Calculated properties

Task: estimate the optB88-vdW result for K3SeO4F (space group P-43m) (remark: doubtful).
Answer: hole mass (harmonic mean over directions) 5.414 m_e

Q: What does DFT-r2SCAN give for GaAgMgSe₃ (space group Cm, #8)?
A: The volume is 25 Å³ per atom.

Q: What does TM give for Nb₃Ta₅N₈ (space group Amm2, #38)?
A: The theoretical band gap is 0.0 eV.

Task: estimate the AM05 result for Au (space group Fm-3m) (-0.75% biaxial strain in the (111) plane).
Answer: reflectance at 589 nm 53.72 %, refractive index at 589 nm 1.350, extinction coefficient at 589 nm 2.479, refractive index at 193 nm 1.935 and extinction coefficient at 193 nm 1.421
Experimentally, unstrained Au (fcc, Fm-3m) has a refractive index of 0.179 (at 1000 nm).

Task: estimate the DFT-r2SCAN result for Sc4CSeS2 (space group Imma) (Imma order with 62% unlike pairs).
Answer: formation energy -1.8 eV per atom

Q: What does r²SCAN+D3(BJ) give for SnHfSe₂Te₂ (space group P3m1, #156)?
A: The density of states within about 0.4 eV of the Fermi level is 0.191 states/eV per atom.

Task: estimate the DFT-r2SCAN result for MgCa₂S₃ (space group P-3m1, #164).
Answer: volume 21 Å³ per atom

Task: estimate the r²SCAN+rVV10 result for Pb2GeBr6 (space group R-3m).
Answer: volume 33 Å³ per atom

Q: What does DFT-HSE06 give for HfIn₂SiO₇ (space group Cm, #8) (uniaxial strain ∥ [001]: -0.8%)?
A: The volume is 13 Å³ per atom.

Task: estimate the DFT-HSE06 result for scheelite-type GdAsO₄.
Answer: magnetic moment 1.2 μB per atom

Q: What does DFT-PBEsol give for Fr₂TeCl₆ (space group Fm-3m, #225) (+2.4% biaxial strain in (110), no Poisson relaxation) (remark: doubtful)?
A: The electron effective mass is 0.71 electron masses.

Q: What does DFT-PBEsol give for AgCu₃Ni₆Ca₂ (space group Imm2, #44) (uniaxial strain ∥ [001]: -0.75%)?
A: The theoretical band gap is 0.0 eV.

Task: estimate the GFN1-xTB (tight binding) result for AlGa₂P₃ (space group Cm, #8) ((010) plane strained biaxially by +2%).
Answer: energy relative to the unstrained cell 7.696 meV/atom and mean in-plane stress, positive in tension 2.736 GPa

Task: estimate the DFT-PBEsol result for AuIr₅ (space group P4/mmm, #123).
Answer: elastic constant C33 456.1 GPa, elastic constant C44 154.1 GPa, Poisson's ratio (Hill average) 0.294, longitudinal speed of sound in a polycrystal 4.947 km/s, transverse speed of sound in a polycrystal 2.671 km/s and elastic Debye temperature 363.4 K

Task: estimate the PBEsol+DMFT result for a free-standing 2D crystal of Mo₂WS₆.
Answer: largest lasting moment of a d shell in the paramagnet 0.000 μB and largest instantaneous moment of a d shell 1.719 μB

Task: estimate the MACE-MPA-0 (machine-learned potential) result for Sr2CuNiO3Se (space group P4/nmm) (remark: without LO-TO splitting).
Answer: highest zone-center phonon 500 cm⁻¹